formula & symmetry & system & theory & spin-up minus spin-down p occupation in the atom's PAW sphere [electrons] \\
\hline
monoclinic HfO2 & P21/c & In on Hf's site next to Ta on Hf's site, charge +1, spin 1/2, about C1 symmetry, nucleus: O with 2 Hf at 2.14 to 2.23 Å and 1 In at 2.20 Å, with the most spin & HSE06 & 0.668 \\